Calculated properties

Sc5Nb5Si8 (space group P-1); DFT-PBE; density ρ: 4.91 g/cm^3; energy relative to competing phases: 19 meV atom⁻¹; cohesive energy (E_coh): 5.92 eV/atom; DOS at EF: 0.59 per eV per atom
FeO (space group C2/c, no. 15); r²SCAN+U; density ρ: 5.66 g/cm^3; energy relative to competing phases: 92 meV atom⁻¹; vs experiment: FeO (wüstite, Fm-3m): density 5.7 g/cm³
Ti2VO6 (space group I41/amd, no. 141); r²SCAN+U; density ρ: 3.97 g/cm^3; energy relative to competing phases: 33 meV atom⁻¹; DOS at EF: 0.03 per eV per atom
Cs2NaMnF6 (space group I4/mmm, no. 139); r²SCAN+U; density ρ: 4.57 g/cm^3; energy relative to competing phases: -5 meV atom⁻¹
NiBi2 (space group Cmcm, no. 63); r²SCAN+rVV10; density ρ: 10.66 g/cm^3; energy relative to competing phases: 75 meV atom⁻¹; cohesive energy (E_coh): 3.26 eV/atom; DOS at EF: 0.52 per eV per atom
NaAgO2 (space group C2/m); DFT-r2SCAN; density ρ: 5.20 g/cm^3
scheelite-type ScPO4; DFT-r2SCAN; density ρ: 4.04 g/cm^3; energy relative to competing phases: 107 meV atom⁻¹; cohesive energy (E_coh): 6.19 eV/atom; vs experiment: ScPO4 (tetragonal, I41/amd): density 3.7 g/cm³
Rb3AuTe (space group P63/m, no. 176); r²SCAN+rVV10; density ρ: 4.72 g/cm^3; cohesive energy (E_coh): 2.58 eV/atom; DOS at EF: 0.215 per eV per atom